First-principles data

| formula | system | method | remark | result |
|---|---|---|---|---|
| substitutional F on the O site in amorphous Ga-Zn-O (Ga:Zn = 1:5) | mean over sites | HSE06 (relaxed in HSE06) + transition-state theory with r2SCAN prefactors | a learned potential made the glass; not checked against measurements; a lower hop is often missed; one hop doesn't show how mobile it is | log10 of the F jump frequency per second via the lowest-barrier path, q = +1, at 100 °C -5.1; log10 of the F jump frequency per second via the lowest-barrier path, q = +1, at 250 °C 0.1; log10 of the F jump frequency per second via the lowest-barrier path, q = +1, at 400 °C 3.1 |
| an O vacancy holding two H in amorphous InGaZnO4 of low density (4.75 g/cm³) | mean over sites | HSE06 + transition-state theory with r2SCAN prefactors | a learned potential made the glass; not checked against measurements | log10(k/s⁻¹) of the lowest-barrier metal-to-metal H hop at 100 °C, q = 0 2.9; log10(k/s⁻¹) of the lowest-barrier metal-to-metal H hop at 250 °C, q = 0 5.9; log10(k/s⁻¹) of the lowest-barrier metal-to-metal H hop at 400 °C, q = 0 7.5 |
| O-site vacancy in amorphous quaternary In–Ga–Zn–O, In:Ga:Zn = 3:1:2 | mean over sites | HISS + transition-state theory with r2SCAN prefactors | a learned potential made the glass; not checked against measurements; only 9 of 28 sites gave a value; in r2SCAN it would probably ionise first at most sites; a larger cell would probably lower r2SCAN's barrier at most sites | log10(k/s⁻¹) for the lowest-barrier vacancy jump at 100 °C, q = 0 -15.2; log10(k/s⁻¹) for the lowest-barrier vacancy jump at 250 °C, q = 0 -6.8; log10(k/s⁻¹) for the lowest-barrier vacancy jump at 400 °C, q = 0 -2.1 |
| H at an O vacancy site in amorphous In Si oxide with In and Si in the atomic ratio 5:1 | mean over sites | HSE06 (relaxed in HSE06) + transition-state theory with r2SCAN prefactors | a learned potential made the glass; not checked against measurements; in r2SCAN it would probably ionise first at some sites | lg(k/s⁻¹) at 100 °C of the lowest-barrier reaction turning metal-bound H into hydroxyl, q = +1 -1.8; lg(k/s⁻¹) at 250 °C of the lowest-barrier reaction turning metal-bound H into hydroxyl, q = +1 2.4; lg(k/s⁻¹) at 400 °C of the lowest-barrier reaction turning metal-bound H into hydroxyl, q = +1 4.8 |
| interstitial oxygen in amorphous indium gallium oxide (In:Ga = 1:5) | mean over sites | HSE06 + transition-state theory with r2SCAN prefactors | a learned potential made the glass; not checked against measurements; a lower hop is often missed | log10 of the lowest-barrier hop rate per second, charge -2, spare oxide ion moving on, at 100 °C 1.4; log10 of the lowest-barrier hop rate per second, charge -2, spare oxide ion moving on, at 250 °C 4.8; log10 of the lowest-barrier hop rate per second, charge -2, spare oxide ion moving on, at 400 °C 6.7 |
| an O vacancy holding two H in amorphous In-Zn oxide (In:Zn = 1:2) | mean over sites | r2SCAN + transition-state theory | a learned potential made the glass; not checked against measurements | log10(k/s⁻¹) of the lowest-barrier metal-to-metal H hop at 100 °C, q = 0 4.9; log10(k/s⁻¹) of the lowest-barrier metal-to-metal H hop at 250 °C, q = 0 7.3; log10(k/s⁻¹) of the lowest-barrier metal-to-metal H hop at 400 °C, q = 0 8.6 |
| interstitial hydrogen in amorphous gallium zinc oxide (Ga:Zn = 2:1) | mean over sites | HISS + transition-state theory with r2SCAN prefactors | a learned potential made the glass; not checked against measurements | lg(k/s⁻¹) at 100 °C of the lowest-barrier reaction turning metal-bound H into hydroxyl, q = -1 -9.7; lg(k/s⁻¹) at 400 °C of the lowest-barrier reaction turning metal-bound H into hydroxyl, q = -1 0.5 |
| O2 molecule at an interstitial site in amorphous InGaZnO with an In:Ga:Zn ratio of 3:2:1 | mean over sites beside voids | r2SCAN + transition-state theory | a learned potential made the glass; not checked against measurements; it may sooner change its charge at most sites; a lower hop is often missed; one hop doesn't show how mobile it is | common logarithm of the O2 jump rate over the lowest barrier, per second, 100 °C, charge state 0 -12.6; common logarithm of the O2 jump rate over the lowest barrier, per second, 250 °C, charge state 0 -5.5; common logarithm of the O2 jump rate over the lowest barrier, per second, 400 °C, charge state 0 -1.6 |
| H_i in a-In-Ga-Mg-O (In:Ga:Mg = 1:1:1) | mean over sites | DD-PBE0 + transition-state theory with r2SCAN prefactors | a learned potential made the glass; not checked against measurements; in r2SCAN it would probably ionise first at some sites | log10(k/s⁻¹) of the lowest-barrier metal-to-metal H hop at 100 °C, q = -1 1.5; log10(k/s⁻¹) of the lowest-barrier metal-to-metal H hop at 250 °C, q = -1 4.8; log10(k/s⁻¹) of the lowest-barrier metal-to-metal H hop at 400 °C, q = -1 6.7 |
| H at an O vacancy site in amorphous Sn Zn oxide with Sn and Zn in the atomic ratio 1:2 | mean over sites | r2SCAN + transition-state theory | a learned potential made the glass; not checked against measurements | log10(k/s⁻¹) of the lowest-barrier metal-to-metal H hop at 100 °C, q = +1 -9.9; log10(k/s⁻¹) of the lowest-barrier metal-to-metal H hop at 250 °C, q = +1 -3.2; log10(k/s⁻¹) of the lowest-barrier metal-to-metal H hop at 400 °C, q = +1 0.5 |
| H interstitial in amorphous SnO2 | mean over sites | HISS + transition-state theory with r2SCAN prefactors | a learned potential made the glass; not checked against measurements | log10 k_hop(100 °C) in s⁻¹, minimum-Ea H⁺ transfer to a neighbouring O, defect charge +1 4.5; log10 k_hop(250 °C) in s⁻¹, minimum-Ea H⁺ transfer to a neighbouring O, defect charge +1 6.9; log10 k_hop(400 °C) in s⁻¹, minimum-Ea H⁺ transfer to a neighbouring O, defect charge +1 8.2 |
| O_i in a-In-Ga-Zn-O (In:Ga:Zn = 3:1:1) | mean over sites | HSE06 + transition-state theory with r2SCAN prefactors | a learned potential made the glass; not checked against measurements; it may sooner change its charge at most sites; a lower hop is often missed | log₁₀(k/s⁻¹) for lowest-barrier transfer of the O–O bond to a new O pair, q = 0, 100 °C -5.4; log₁₀(k/s⁻¹) for lowest-barrier transfer of the O–O bond to a new O pair, q = 0, 250 °C 0.0; log₁₀(k/s⁻¹) for lowest-barrier transfer of the O–O bond to a new O pair, q = 0, 400 °C 3.0 |
| interstitial H in amorphous In-Ge oxide (In:Ge = 5:1) | mean over sites | DD-PBE0 + transition-state theory with r2SCAN prefactors | a learned potential made the glass; not checked against measurements; in r2SCAN it would probably ionise first at some sites | log10(k/s⁻¹) of the lowest-barrier metal-to-metal H hop at 100 °C, q = -1 2.9; log10(k/s⁻¹) of the lowest-barrier metal-to-metal H hop at 250 °C, q = -1 5.8; log10(k/s⁻¹) of the lowest-barrier metal-to-metal H hop at 400 °C, q = -1 7.5 |
| O interstitial in amorphous Ga2O3 | mean over sites | HISS + transition-state theory with r2SCAN prefactors | a learned potential made the glass; not checked against measurements; it may sooner change its charge at most sites; a lower hop is often missed | log₁₀(k/s⁻¹) for lowest-barrier transfer of the O–O bond to a new O pair, q = 0, 100 °C -11.0; log₁₀(k/s⁻¹) for lowest-barrier transfer of the O–O bond to a new O pair, q = 0, 250 °C -4.1; log₁₀(k/s⁻¹) for lowest-barrier transfer of the O–O bond to a new O pair, q = 0, 400 °C -0.2 |
| an O vacancy in amorphous In-Sn oxide (In:Sn = 9:1) | mean over sites | HSE06 + transition-state theory with r2SCAN prefactors | a learned potential made the glass; not checked against measurements; leaves out hops that are too fast for the theory, which lowers the mean | log10(k/s⁻¹) for the lowest-barrier vacancy jump at 100 °C, q = +2 4.9; log10(k/s⁻¹) for the lowest-barrier vacancy jump at 250 °C, q = +2 7.3; log10(k/s⁻¹) for the lowest-barrier vacancy jump at 400 °C, q = +2 8.6 |
| H_i in a-In-Ga-Zn-O (In:Ga:Zn = 1:3:2) | mean over sites | r2SCAN + transition-state theory | a learned potential made the glass; not checked against measurements; in r2SCAN it would probably ionise first at some sites; leaves out hops that are too fast for the theory, which lowers the mean | log10(k/s⁻¹) of the lowest-barrier metal-to-metal H hop at 400 °C, q = -1 6.9 |